Relaxed structures from a DFT study of W on Si's site at the perfect screw dislocation in Si (Fd-3m)

They can include metastable forms and reference structures, such as a clean host or a free molecule. Learned potentials proposed many of the starting structures, and made any amorphous part.

The defect in the dipole's cell (Si575W, charge -1, net moment 1 μB), relaxed in r2SCAN:
576
Lattice="20.3435 -18.8596 1.9249 19.8426 18.8596 -1.9245 0 0 15.3992" pbc="T T T"
Si 28.889 9.809 -0.963
Si 13.276 8.983 -0.715
Si 26.659 9.053 -0.748
Si 13.277 6.622 -0.636
Si 15.499 9.778 -0.561
Si 24.408 13.012 -0.581
Si 17.765 5.876 -0.459
Si 24.443 5.911 -0.53
Si 19.971 9.04 -0.495
Si 22.194 9.845 -0.536
Si 15.493 12.137 -0.537
Si 22.185 12.204 -0.488
Si 17.713 12.937 -0.455
Si 19.983 6.683 -0.447
Si 22.245 2.759 -0.282
Si 17.796 3.521 -0.312
Si 17.692 15.293 -0.328
Si 19.904 16.105 -0.298
Si 19.832 18.457 -0.057
Si 15.746 0.362 -0.02
Si 22.282 0.407 -0.018
Si 39.034 0.384 -0.006
Si 13.578 -0.453 0.054
Si 26.656 -0.378 0.102
Si 5.588 0.44 0.08
Si 24.651 -3.513 0.413
Si 13.509 -2.813 0.363
Si 28.757 0.537 0.435
Si 5.481 2.784 0.357
Si 34.512 3.473 0.385
Si 32.297 2.65 0.508
Si 11.322 -3.703 0.645
Si 26.872 -2.706 0.559
Si 7.715 3.505 0.609
Si 11.306 -6.022 0.717
Si 7.709 5.88 0.704
Si 29.152 -6.679 0.846
Si 30.007 6.673 0.841
Si 30.018 9.03 0.917
Si 9.054 -6.69 1.039
Si 9.926 9.009 0.97
Si 9.925 6.647 1.051
Si 31.365 -5.89 1.153
Si 31.371 -3.517 1.21
Si 27.741 3.689 1.237
Si 27.756 6.007 1.166
Si 12.161 9.76 1.176
Si 25.545 9.849 1.222
Si 14.411 5.846 1.337
Si 25.543 12.214 1.29
Si 6.76 -2.664 1.377
Si 12.209 2.676 1.354
Si 16.634 6.646 1.44
Si 23.327 6.702 1.404
Si 16.622 9.004 1.383
Si 23.318 9.062 1.37
Si 18.844 9.807 1.429
Si 14.378 12.913 1.381
Si 4.539 -3.485 1.496
Si 33.592 -2.792 1.515
Si 14.431 3.487 1.494
Si 21.106 5.903 1.486
Si 18.831 12.164 1.467
Si 21.05 12.969 1.46
Si 10.292 -0.549 1.609
Si 18.92 2.735 1.649
Si 25.565 2.788 1.551
Si 21.132 3.546 1.627
Si 21.02 15.323 1.6
Si 33.488 -0.443 1.797
Si 2.182 0.415 1.901
Si 12.415 0.353 1.891
Si 18.989 0.386 1.93
Si 25.496 0.433 1.925
Si 35.706 0.36 1.901
Si 16.786 -0.431 1.97
Si 23.335 -0.383 1.966
Si 6.67 -0.34 2.028
Si 19.145 -16.124 2.171
Si 21.358 -15.309 2.197
Si 21.284 -3.542 2.223
Si 16.838 -2.785 2.195
Si 21.341 -12.954 2.33
Si 19.089 -6.702 2.343
Si 14.625 -3.589 2.295
Si 23.495 -2.728 2.274
Si 35.654 2.705 2.253
Si 4.354 3.571 2.283
Si 16.875 -12.22 2.37
Si 23.561 -12.151 2.408
Si 16.873 -9.863 2.423
Si 23.563 -9.794 2.442
Si 19.094 -9.058 2.382
Si 14.633 -5.944 2.422
Si 21.307 -5.896 2.356
Si 14.652 -13.025 2.459
Si 25.792 -6.632 2.52
Si 10.158 -2.773 2.514
Si 31.154 3.496 2.547
Si 12.411 -9.091 2.62
Si 25.784 -8.987 2.58
Si 12.417 -6.742 2.629
Si 28.044 -3.494 2.588
Si 28.028 -5.864 2.705
Si 8.811 2.864 2.657
Si 31.15 5.858 2.691
Si 8.707 0.558 2.933
Si 28.776 0.595 2.892
Si 28.892 9.837 2.896
Si 7.934 -5.867 3.031
Si 11.059 5.843 3.043
Si 32.508 -6.749 3.077
Si 28.904 2.905 3.086
Si 26.649 6.746 3.138
Si 13.281 8.983 3.147
Si 26.656 9.094 3.134
Si 7.947 -3.497 3.152
Si 30.268 -2.773 3.15
Si 11.062 3.478 3.185
Si 13.286 6.625 3.223
Si 24.437 5.936 3.334
Si 15.502 9.78 3.293
Si 22.192 9.836 3.311
Si 15.492 12.137 3.321
Si 24.406 12.999 3.257
Si 34.714 -3.59 3.43
Si 17.76 5.869 3.391
Si 19.981 6.675 3.403
Si 19.969 9.033 3.354
Si 22.183 12.195 3.359
Si 17.712 12.941 3.402
Si 36.924 -2.786 3.542
Si 3.388 -2.718 3.479
Si 15.573 2.701 3.483
Si 17.791 3.512 3.539
Si 24.453 3.58 3.468
Si 17.686 15.298 3.535
Si 22.246 2.769 3.578
Si 19.897 16.107 3.561
Si 3.225 -0.378 3.82
Si 36.874 -0.432 3.777
Si 26.767 -0.325 3.805
Si 32.526 0.366 3.838
Si 39.076 0.382 3.832
Si 19.808 18.456 3.838
Si 13.396 -0.457 3.943
Si 20.108 -0.4 3.887
Si 5.395 0.433 3.899
Si 15.625 0.359 3.851
Si 22.294 0.421 3.874
Si 22.486 -16.096 4.097
Si 18.026 -15.345 4.133
Si 17.959 -3.567 4.136
Si 20.17 -2.753 4.12
Si 30.418 -0.562 4.067
Si 13.499 -2.801 4.215
Si 5.465 2.791 4.21
Si 34.526 3.492 4.24
Si 18.004 -12.988 4.272
Si 24.683 -12.935 4.335
Si 20.223 -12.181 4.266
Si 20.22 -9.823 4.309
Si 15.758 -6.724 4.335
Si 22.44 -6.659 4.305
Si 17.976 -5.923 4.262
Si 24.645 -3.488 4.257
Si 13.537 -12.236 4.43
Si 15.758 -9.081 4.364
Si 22.442 -9.019 4.353
Si 24.662 -5.852 4.401
Si 26.864 -2.666 4.374
Si 32.307 2.69 4.371
Si 26.907 -12.155 4.507
Si 13.539 -9.884 4.499
Si 26.909 -9.8 4.52
Si 11.265 -3.522 4.461
Si 7.652 3.679 4.495
Si 11.269 -5.897 4.555
Si 7.665 5.997 4.57
Si 29.144 -6.69 4.689
Si 30.021 6.67 4.68
Si 29.138 -9.049 4.763
Si 9.926 9.016 4.817
Si 30.022 9.029 4.76
Si 9.052 -6.661 4.899
Si 9.919 6.659 4.893
Si 31.4 -6.027 4.985
Si 31.415 -3.707 5.021
Si 27.789 5.944 5.016
Si 12.161 9.754 5.045
Si 27.788 3.592 5.08
Si 25.528 9.883 5.084
Si 6.77 -2.696 5.197
Si 12.218 2.648 5.232
Si 14.409 5.834 5.195
Si 16.624 9 5.235
Si 23.312 9.069 5.226
Si 25.528 12.234 5.151
Si 14.373 12.914 5.241
Si 4.547 -3.503 5.333
Si 21.102 5.906 5.342
Si 16.633 6.641 5.292
Si 23.319 6.711 5.266
Si 18.848 9.806 5.279
Si 18.838 12.163 5.316
Si 21.059 12.971 5.309
Si 33.595 -2.813 5.356
Si 25.584 2.799 5.396
Si 14.438 3.471 5.353
Si 21.033 15.328 5.447
Si 8.688 0.53 5.455
Si 18.923 2.737 5.502
Si 21.134 3.549 5.486
Si 33.664 -0.455 5.685
Si 6.566 -0.373 5.732
Si 25.688 0.455 5.741
Si 16.811 -0.428 5.785
Si 23.473 -0.363 5.807
Si 2.177 0.41 5.81
Si 19.011 0.388 5.777
Si 35.827 0.356 5.763
Si 12.307 0.324 5.885
Si 19.159 -16.127 6.02
Si 21.37 -15.317 6.045
Si 16.841 -2.78 6.041
Si 14.627 -3.588 6.143
Si 21.3 -3.526 6.077
Si 23.516 -2.711 6.13
Si 35.672 2.698 6.098
Si 4.347 3.567 6.141
Si 21.348 -12.961 6.18
Si 16.883 -12.209 6.222
Si 19.101 -9.048 6.235
Si 19.097 -6.691 6.197
Si 21.316 -5.884 6.208
Si 14.663 -13.01 6.317
Si 23.567 -12.158 6.258
Si 16.88 -9.852 6.275
Si 23.562 -9.802 6.292
Si 14.639 -5.943 6.265
Si 12.411 -9.08 6.442
Si 25.789 -9.022 6.423
Si 12.414 -6.724 6.433
Si 25.784 -6.659 6.361
Si 28 -3.51 6.404
Si 8.82 2.753 6.363
Si 31.15 3.506 6.406
Si 28.007 -5.877 6.544
Si 10.167 -2.88 6.507
Si 30.416 -0.606 6.518
Si 31.147 5.87 6.542
Si 28.892 9.824 6.742
Si 10.27 -0.575 6.785
Si 7.917 -5.858 6.892
Si 30.253 -2.902 6.852
Si 11.041 5.845 6.886
Si 32.508 -6.761 6.96
Si 7.917 -3.494 7.032
Si 28.92 2.848 6.972
Si 11.03 3.477 7.008
Si 26.651 6.751 6.956
Si 13.278 8.973 7.005
Si 26.654 9.093 6.965
Si 13.277 6.615 7.075
Si 15.5 9.775 7.143
Si 24.409 13.012 7.125
Si 17.765 5.877 7.244
Si 24.446 5.93 7.181
Si 19.972 9.04 7.208
Si 22.194 9.846 7.166
Si 15.495 12.133 7.171
Si 22.186 12.205 7.214
Si 17.715 12.935 7.249
Si 34.695 -3.589 7.292
Si 3.409 -2.722 7.322
Si 15.588 2.707 7.341
Si 24.477 3.574 7.329
Si 19.984 6.684 7.257
Si 36.905 -2.784 7.404
Si 22.268 2.766 7.429
Si 17.799 3.523 7.392
Si 17.69 15.29 7.379
Si 19.902 16.104 7.404
Si 32.387 0.296 7.56
Si 3.361 -0.378 7.68
Si 20.156 -0.392 7.74
Si 36.818 -0.438 7.705
Si 15.745 0.366 7.687
Si 22.389 0.42 7.731
Si 39.02 0.377 7.72
Si 28.839 0.603 7.676
Si 19.83 18.456 7.657
Si 13.578 -0.451 7.757
Si 26.714 -0.345 7.783
Si 5.587 0.439 7.781
Si 22.476 -16.096 7.963
Si 18.036 -15.341 7.98
Si 17.965 -3.555 7.987
Si 20.183 -2.746 7.975
Si 18.01 -12.986 8.121
Si 20.228 -12.18 8.113
Si 17.978 -5.912 8.114
Si 24.657 -3.496 8.108
Si 13.511 -2.809 8.066
Si 5.481 2.784 8.059
Si 34.519 3.463 8.078
Si 24.681 -12.937 8.196
Si 20.223 -9.823 8.158
Si 15.758 -9.074 8.216
Si 22.443 -9.019 8.201
Si 15.757 -6.717 8.187
Si 22.441 -6.66 8.155
Si 24.663 -5.86 8.245
Si 26.88 -2.693 8.247
Si 32.304 2.635 8.186
Si 13.534 -12.217 8.281
Si 13.53 -9.855 8.346
Si 11.324 -3.697 8.346
Si 7.714 3.506 8.309
Si 26.898 -12.139 8.405
Si 26.901 -9.79 8.398
Si 11.31 -6.016 8.419
Si 7.707 5.881 8.405
Si 29.13 -6.69 8.534
Si 30.026 6.68 8.537
Si 29.137 -9.049 8.612
Si 30.027 9.037 8.617
Si 9.057 -6.679 8.742
Si 9.923 6.652 8.749
Si 9.921 9.016 8.668
Si 31.362 -5.962 8.829
Si 31.374 -3.615 8.839
Si 27.778 3.703 8.899
Si 27.776 6.018 8.852
Si 12.152 9.775 8.887
Si 25.545 9.854 8.942
Si 14.409 5.847 9.046
Si 25.543 12.218 9.001
Si 6.762 -2.663 9.078
Si 12.207 2.678 9.054
Si 16.632 6.648 9.142
Si 23.327 6.709 9.114
Si 16.623 9.005 9.086
Si 23.318 9.066 9.075
Si 18.844 9.808 9.131
Si 14.37 12.921 9.081
Si 4.542 -3.485 9.198
Si 33.556 -2.793 9.211
Si 14.429 3.488 9.197
Si 21.108 5.903 9.19
Si 18.833 12.163 9.169
Si 21.052 12.969 9.162
Si 10.289 -0.547 9.307
Si 25.618 2.796 9.257
Si 21.141 3.547 9.332
Si 21.022 15.323 9.3
Si 18.928 2.736 9.351
Si 33.321 -0.465 9.601
Si 35.592 0.33 9.635
Si 2.181 0.414 9.607
Si 12.41 0.355 9.59
Si 19.009 0.386 9.629
Si 16.799 -0.429 9.668
Si 6.673 -0.339 9.728
Si 23.541 -0.344 9.72
Si 25.784 0.467 9.758
Si 19.136 -16.13 9.884
Si 21.35 -15.315 9.903
Si 21.321 -3.519 9.929
Si 16.843 -2.782 9.896
Si 21.335 -12.96 10.034
Si 19.104 -6.691 10.045
Si 14.629 -3.586 9.996
Si 23.545 -2.701 9.991
Si 29.258 0.6 10.018
Si 35.615 2.679 9.968
Si 4.354 3.573 9.985
Si 16.878 -12.221 10.07
Si 23.554 -12.159 10.109
Si 16.878 -9.86 10.123
Si 23.555 -9.803 10.143
Si 19.101 -9.052 10.083
Si 14.637 -5.941 10.123
Si 21.326 -5.879 10.06
Si 14.655 -13.03 10.156
Si 25.77 -6.651 10.214
Si 10.157 -2.771 10.214
Si 31.182 3.479 10.238
Si 12.418 -9.085 10.321
Si 25.772 -9.001 10.279
Si 12.421 -6.737 10.33
Si 28.002 -3.54 10.274
Si 27.996 -5.897 10.397
Si 8.812 2.867 10.357
Si 31.157 5.844 10.384
Si 30.217 -2.772 10.645
Si 8.709 0.561 10.633
Si 28.894 9.828 10.597
Si 7.934 -5.864 10.735
Si 28.941 2.826 10.699
Si 11.058 5.85 10.743
Si 32.494 -6.727 10.792
Si 26.67 6.703 10.848
Si 26.666 9.064 10.84
Si 7.947 -3.496 10.854
Si 11.061 3.483 10.885
Si 13.282 6.638 10.928
Si 13.273 9.002 10.854
Si 24.445 5.926 11.033
Si 15.5 9.786 10.992
Si 22.191 9.838 11.014
Si 15.488 12.144 11.018
Si 24.406 13.001 10.963
Si 34.692 -3.582 11.129
Si 17.759 5.87 11.09
Si 19.979 6.677 11.102
Si 19.969 9.034 11.054
Si 22.184 12.196 11.06
Si 17.709 12.944 11.099
Si 36.906 -2.783 11.24
Si 3.389 -2.718 11.18
Si 15.571 2.699 11.18
Si 17.788 3.513 11.234
Si 24.474 3.57 11.169
Si 17.682 15.3 11.227
Si 22.262 2.764 11.278
Si 19.895 16.108 11.257
Si 3.234 -0.377 11.519
Si 36.829 -0.43 11.483
Si 15.618 0.357 11.54
Si 39.047 0.38 11.533
Si 19.815 18.458 11.521
Si 13.39 -0.459 11.637
Si 20.138 -0.402 11.573
Si 32.063 0.227 11.632
Si 5.402 0.436 11.599
Si 22.337 0.414 11.562
Si 22.485 -16.096 11.8
Si 17.997 -15.361 11.84
Si 17.965 -3.568 11.834
Si 20.179 -2.754 11.818
Si 27.156 -0.299 11.772
Si 13.496 -2.803 11.913
W 29.709 -0.743 11.887
Si 5.469 2.794 11.909
Si 34.451 3.437 11.949
Si 17.991 -13.001 11.977
Si 24.684 -12.933 12.036
Si 20.214 -12.187 11.968
Si 20.218 -9.826 12.011
Si 15.76 -6.727 12.034
Si 22.451 -6.653 12.01
Si 17.979 -5.924 11.962
Si 24.692 -3.47 11.969
Si 13.54 -12.244 12.128
Si 15.758 -9.084 12.064
Si 22.443 -9.017 12.054
Si 24.678 -5.841 12.107
Si 26.946 -2.677 12.137
Si 32.216 2.599 12.106
Si 26.909 -12.148 12.207
Si 13.54 -9.89 12.199
Si 26.911 -9.792 12.22
Si 11.262 -3.525 12.161
Si 7.656 3.685 12.195
Si 11.267 -5.9 12.255
Si 7.669 6.005 12.269
Si 29.137 -6.672 12.387
Si 30.014 6.63 12.379
Si 29.142 -9.033 12.463
Si 9.928 9.031 12.517
Si 30.015 8.999 12.458
Si 9.051 -6.668 12.6
Si 9.922 6.671 12.594
Si 31.365 -5.909 12.662
Si 31.377 -3.544 12.689
Si 27.808 5.816 12.705
Si 12.149 9.813 12.737
Si 27.826 3.415 12.797
Si 25.532 9.869 12.782
Si 25.53 12.224 12.85
Si 6.77 -2.695 12.898
Si 12.217 2.648 12.93
Si 14.409 5.833 12.89
Si 16.623 9.002 12.932
Si 23.313 9.064 12.924
Si 14.37 12.931 12.933
Si 4.547 -3.502 13.035
Si 14.437 3.47 13.05
Si 21.101 5.905 13.036
Si 16.631 6.643 12.99
Si 23.32 6.706 12.96
Si 18.846 9.807 12.977
Si 18.837 12.165 13.013
Si 21.058 12.973 13.008
Si 33.584 -2.777 13.055
Si 25.582 2.73 13.089
Si 21.032 15.33 13.143
Si 8.69 0.531 13.155
Si 18.916 2.735 13.194
Si 21.128 3.549 13.175
Si 6.569 -0.371 13.432
Si 33.544 -0.421 13.354
Si 18.991 0.383 13.444
Si 35.739 0.359 13.447
Si 16.797 -0.435 13.466
Si 23.449 -0.388 13.517
Si 2.182 0.414 13.501
Si 25.673 0.38 13.456
Si 12.307 0.324 13.582
Si 19.147 -16.13 13.721
Si 21.362 -15.319 13.745
Si 16.834 -2.786 13.733
Si 14.621 -3.596 13.839
Si 21.298 -3.54 13.776
Si 23.514 -2.732 13.831
Si 35.649 2.698 13.798
Si 4.351 3.571 13.839
Si 21.345 -12.962 13.879
Si 16.856 -12.235 13.924
Si 19.089 -9.062 13.935
Si 19.09 -6.704 13.897
Si 21.31 -5.896 13.909
Si 14.63 -13.052 14.02
Si 23.566 -12.158 13.958
Si 16.866 -9.872 13.976
Si 23.564 -9.802 13.992
Si 14.632 -5.951 13.962
Si 12.403 -9.097 14.142
Si 25.791 -9.018 14.125
Si 12.408 -6.737 14.131
Si 25.792 -6.656 14.069
Si 28.04 -3.522 14.142
Si 8.822 2.754 14.062
Si 31.091 3.467 14.137
Si 10.165 -2.881 14.207
Si 28.02 -5.882 14.265
Si 31.12 5.836 14.255
Si 30.262 -0.451 14.41
Si 10.271 -0.576 14.485
Si 32.482 -6.678 14.646
Si 7.917 -5.862 14.591
Si 30.256 -2.783 14.592
Si 11.042 5.847 14.583
Si 26.661 6.696 14.634
Si 7.916 -3.496 14.732
Si 11.032 3.478 14.706
Si 28.894 2.72 14.791
Si 34.695 -3.575 14.976
Si 3.408 -2.718 15.02
Si 15.587 2.703 15.036
Si 24.462 3.552 15.004
Si 36.907 -2.778 15.096
Si 36.836 -0.428 15.35
Si 32.352 0.321 15.293
Si 3.361 -0.375 15.375
Si 20.08 -0.405 15.414
Si 22.48 -16.093 15.657
Si 18.019 -15.345 15.677
Si 17.949 -3.567 15.681
Si 20.162 -2.757 15.663
Si 18.002 -12.992 15.82
Si 20.221 -12.185 15.811
Si 17.965 -5.925 15.81
Si 24.686 -12.932 15.894
Si 20.218 -9.829 15.857
Si 15.745 -9.088 15.914
Si 22.44 -9.025 15.901
Si 15.745 -6.729 15.885
Si 22.437 -6.669 15.856
Si 13.509 -12.241 15.984
Si 13.518 -9.875 16.046
Si 24.659 -5.869 15.951
Si 26.902 -12.132 16.105
Si 26.909 -9.781 16.099
Si 29.147 -9.04 16.321
